DFT results

| crystal | space group | functional | distance between the nearest ruthenium and oxygen atoms [Å] | distance between the nearest lead and oxygen atoms [Å] |
|---|---|---|---|---|
| Pb3RuO7 | Cmmm | r²SCAN | 1.84 | 2.15 |